Calculated properties

crystal; system; method; remark; result
α-cristobalite SiO2(101) with 4.9 single silanols per nm²; "surface O atom (bonded to H and Si, and to Ga of the adsorbate; 0.1 Å above the adsorbate-free surface's top heavy atom) beside intact adsorbed GaMe2(OiPr), coverage 0.61 per nm²"; PBEsol ΔSCF on r2SCAN+rVV10 geometries; its lab check passed, but had no case like this; "O 1s core-level binding energy (CLBE, from the surface's pre-adsorption vacuum level, aligned to one measured peak) 539.35 eV; EB(O 1s) − EB(substrate O 1s) 1.41 eV"
amino-functionalized (001) facet of monoclinic-phase HfO2, carrying 3.8 NH2 bridges and 3.8 OH bridges per nm²; "O atom (bonded to H and C; donating an H bond to O) of intact adsorbed HCOOH, adsorbate coverage of 0.95 per nm²"; HSE06 ΔSCF on r2SCAN+rVV10 geometries; "its lab check passed, but had no case like this; the surface is metastable, as it has a lower form; at best metastable, as a reacted form is lower"; "O 1s core-level binding energy (CLBE, from the surface's pre-adsorption vacuum level, aligned to one measured peak) 538.82 eV; EB(O 1s) − EB(substrate O 1s) 4.12 eV"
hydroxylated hexagonal La2O3(0001) with a surface OH concentration of 10.0 × 10¹⁴ cm⁻²; "O atom (in AlClHO; bonded to H and Al; accepting an H bond from O) of the adsorbed product of the step O-AlMeCl* + H2O → O-AlCl(OH)* + CH4 (earlier: AlMe2Cl monomer binds at O-H and loses Me as CH4), adsorbate coverage of 0.83 per nm²"; HSE06 ΔSCF on r2SCAN+rVV10 geometries; "its lab check passed, but had no case like this; one of several forms of this termination; the surface is metastable, as it has a lower form; the product may have lower forms; a little less sure, as it converged slowly"; O 1s core-level binding energy (CLBE, from the surface's pre-adsorption vacuum level, aligned to one measured peak) 535.57 eV
clean MgO(100); "surface O atom (bonded to 5 Mg, and to Ga of the adsorbate; 0.2 Å above the adsorbate-free surface's top heavy atom) beside intact adsorbed GaEt3, adsorbate coverage of 0.71 per nm²"; PBEsol ΔSCF on r2SCAN+rVV10 geometries; its lab check passed, but had no case like this; "O 1s core-level binding energy (CLBE, from the surface's pre-adsorption vacuum level, aligned to one measured peak) 534.48 eV; EB(O 1s) − EB(substrate O 1s) 0.44 eV"
hydroxyl-covered (0001) face of alpha-Al2O3 bearing 15.3 bridged OH groups per square nanometre; "surface O atom (bonded to H and 2 Al, and to Mg of the adsorbate; level with the adsorbate-free surface's top heavy atom; one of 3 alike) beside intact adsorbed Mg(EtCp)2, adsorbate coverage of 0.73 per nm²"; PBEsol ΔSCF on r2SCAN+rVV10 geometries; "its lab check passed, but had no case like this; partly dissociated, with a bond stretched by over 18%"; "O 1s core-level binding energy (CLBE, from the surface's pre-adsorption vacuum level, aligned to one measured peak) 536.00 eV; EB(O 1s) − EB(substrate O 1s) 1.65 eV"
clean Cu(111); O atom (bonded to C and Si) of intact adsorbed SiMe(OMe)3, adsorbate coverage of 1.14 per nm²; r2SCAN ΔSCF on r2SCAN+rVV10 geometries; "its lab check passed, but had no case like this; the hole is probably overscreened in this small cell; a charge-transfer final state, so the main line may lie higher"; O 1s core-level binding energy relative to EF (calibrated against one experimental peak) 533.30 eV
bare (10-10)-oriented β-Si3N4 surface; O atom (bonded to C, and to Si of the surface) of intact adsorbed acetic acid, adsorbate coverage of 0.76 per nm²; HSE06 ΔSCF on r2SCAN+rVV10 geometries; "its lab check passed, but had no case like this; at best metastable, as a reacted form is lower; a bond of the surface opens"; O 1s core-level binding energy (CLBE, from the surface's pre-adsorption vacuum level, aligned to one measured peak) 536.90 eV
surface-hydroxylated bixbyite-structured Y2O3(111) bearing 3.1 bridge-bonded OH per nm²; "surface O atom (bonded to 3 Y, and to In of the adsorbate; 0.2 Å below the adsorbate-free surface's top heavy atom; one of 2 alike) beside the adsorbed product of the step O-H* + InMe3 → O-InMe2* + CH4, adsorbate coverage of 0.52 per nm²"; PBEsol ΔSCF on r2SCAN+rVV10 geometries; "its lab check passed, but had no case like this; the product may have lower forms"; "O 1s core-level binding energy (CLBE, from the surface's pre-adsorption vacuum level, aligned to one measured peak) 533.35 eV; EB(O 1s) − EB(substrate O 1s) 0.20 eV"
hydroxylated anatase TiO2(001) slab with 4.7 terminally bound OH per nm² of surface; "surface O atom (bonded to H and 2 Ti; 1.2 Å below the adsorbate-free surface's top heavy atom) beside reacted NF3 (split into NO (with O from the slab, with no bond to the surface) and 3 × F (on Ti)), adsorbate coverage of 0.78 per nm²"; HSE06 ΔSCF on r2SCAN+rVV10 geometries; "its lab check passed, but had no case like this; the real surface's full reconstruction is left out; other products may be lower"; "O 1s core-level binding energy (CLBE, from the surface's pre-adsorption vacuum level, aligned to one measured peak) 537.26 eV; EB(O 1s) − EB(substrate O 1s) 1.51 eV"
monoclinic HfO2(010) between W(110) electrodes with 5.6 more O per nm²; "O atom (bonded to 2 W at 2.04 to 2.11 Å and 1 Hf at 2.05 Å; 3.6 Å from the defect's centre; 1.6 Å into the monoclinic HfO2(010) from the electrode's outer plane) at H on O's site (1.8 Å into the monoclinic HfO2(010) from the electrode's outer plane) in a stack"; r2SCAN ΔSCF; "atoms' shifts narrowly missed their lab check; one small model of the interface; includes a wider rearrangement of the stack; the oxide's binding energies are probably too high"; O 1s BE (vs. EF, calibrated to one measured line) 530.30 eV
W(001)/o-Hf0.5Zr0.5O2/W(001) capacitor with an excess of 6.0 O/nm²; "O atom (bonded to 1 Al at 1.84 Å, 2 Zr at 2.12 to 2.29 Å and 1 W at 2.31 Å; bonded to the added Al; 1.4 Å outside the electrode's outer plane that the polarization points towards) at Al on W's site (0.6 Å outside the electrode's outer plane that the polarization points towards) in a stack"; PBEsol ΔSCF on r2SCAN geometries; "atoms' shifts narrowly missed their lab check; one small model of the interface; the stack has a lower, rebuilt form; the oxide's binding energies are probably too high"; O 1s BE (vs. EF, calibrated to one measured line) 530.79 eV
clean Mo(110); "O atom (bonded to 3 Mo of the surface; one of 2 alike) of reacted SO2 (split into 2 × O (on Mo) and S (on Mo)), adsorbate coverage of 0.89 per nm²"; PBEsol ΔSCF on r2SCAN+rVV10 geometries; other products may be lower; O 1s core-level binding energy relative to EF (calibrated against one experimental peak) 530.47 eV